InF3(01-12), ligand transfer F* + BCl3 → Cl* + BFCl2, which hands Cl to a top In atom (originally bonded to 6 F; already with 2 Cl in place of as many F), 1.17 nm² cell / r2SCAN+rVV10 (remark: other bonds change too; the product has a lower form) / change in zero-point energy from the separated reactants to the separated products: 0.03 eV
non-crystalline Si3N4 with areal densities of 4.3 fluorine atoms/nm² and 4.3 NH groups/nm², etch step (*N)2(*NH)SiF + HF(g) + HF(g) → (*N)2SiF2···*NH2 + HF(g) (HF adding across the Si-N back bond (to *NH), with a second HF as the proton's relay), reactive Si (initial bond lengths to F, N, N, N of 1.59, 1.69, 1.80, 1.84 Å), 1.16 nm² supercell / r2SCAN+rVV10 (remark: its edge-sharing tetrahedra may be unusually reactive; one patch of a glass that a learned potential made; one site of one small amorphous model; other bonds change too; the surface is metastable, as it has a lower form) / change in zero-point energy from isolated reactants to isolated products: 0.15 eV
InGaZnO4 (amorphous), reaction In-O + H2S → In-SH + H-O of one molecule with one In-O bond, at one 2.07 Å bond picked for a low transition state and for a low product, with the attacked In bonded to 5 O, and the leaving O to 1 Zn, 2 Ga and 1 In at angles of 93°, 117° and 129° to the bond / r2SCAN+rVV10 (remark: a learned potential made the glass; other bonds change too; the molecule splits at another bond first; the attacked bond doesn't fully break) / ZPE-corrected minus uncorrected reaction energy (both measured from the free gas and the empty glass): 0.18 eV
Cl-terminated Si(100)-(2×1), one Cl per dimer atom, etch step (*Si)2(*SiCl)SiCl + F(g) → (*Si)2SiClF + *SiCl• (F• breaking the Si-Si dimer bond), 1.18 nm^2 surface supercell / r2SCAN+rVV10 / zero-point vibrational energy correction to the reaction energy, separated reactants to product: 0.06 eV